Simulation summary

| formula | symmetry | functional | K_0 [GPa] | expt. |
|---|---|---|---|---|
| β-Mn2V2O7 | #12 | r2SCAN+U | 100 | - |
| Li12HgCd5S12 | #5 | r2SCAN+rVV10 | 39 | - |
| Pt4Ag6F | #10 | GGA-PBEsol | 137 | - |
| Li2Ti4Cu3 | #139 | r2SCAN+rVV10 | 54 | - |
| Sr3AgAsTe2 | #194 | r2SCAN+rVV10 | 45 | - |
| Ca3NiP2 | #62 | r2SCAN+rVV10 | 61 | - |
| β-Al2Te3 | #14 | r2SCAN+D4 | 16 | - |
| Nb4C3 | #65 | r²SCAN | 259 | - |
| Bi2BeTaVO9 | Cm | r2SCAN+rVV10 | 155 | - |
| Ca5V3O13 | P-6 | r2SCAN+U | 69 | - |
| V2O5 | P4/n | r2SCAN+rVV10 | 40 | V2O5 (Pmmn): bulk modulus 50 GPa |
| W2MoGe | #129 | r²SCAN | 254 | - |